DFT results

Calculations on Ce on Ga's site in β-Ga2O3 [C2/m] (octahedral Ga site, charge +1, no free-carrier scattering, 1e20 defects/cm³) with PBEsol (partly with r²SCAN force constants) + T-matrix and Boltzmann transport (remark: the same calculation in r2SCAN missed its lab check on dopants that give free carriers; the longest shear waves are probably too slow) yield a mean phonon-defect scattering rate at 1 THz (mass perturbation only) of 0.11 ns⁻¹.